Computed values

PBEsol gives CaGa4NiPd2(10-10) (R-3m, No. 166) (slab thickness = 3.6 Å) a work function of 4.13 eV. r2SCAN predicts that the (010) surface of Ca2Pt2In (C2/c) (8.5 Å film) has a work function of 3.32 eV. r2SCAN predicts that GeNbSc(001) (P4/nmm, No. 129) (slab thickness = 22.1 Å) has a work function of 2.61 eV. PBEsol predicts that a (111)-cut slab of Ir3Rh (approximately 9 Å thick, with Zr on the outermost Rh sites) has a work function of 4.73 eV.